DFT results

Formula, Symmetry, Method, Remark, Formation enthalpy [eV atom⁻¹], experiment
orthorhombic TaSi4C5, Imm2, r²SCAN, -, -0.1, -
3C-SiC, F-43m, GGA-PBE, doubtful: it includes the strain energy of another functional's geometry, -0.3, formation enthalpy -65 kJ/mol (cubic)
monoclinic W2TiHfN4O4, Cm, GGA-PBE, -, -1.7, -
tetragonal CrBaSb2, I4/mmm, PET-OMat-S (machine-learned potential), -, -0.4, -